First-principles data

| crystal | system | theory | remark | adsorption energy Ead (more negative means stronger binding) [eV] |
|---|---|---|---|---|
| bare A face of GaAs(111) reconstructed with 2×2 periodicity | reaction P2(g) → P2* (adsorption of a growth species), lateral cell area of 1.66 nm² | rev-vdW-DF2//r2SCAN+rVV10 | not checked against measurements | -0.73 |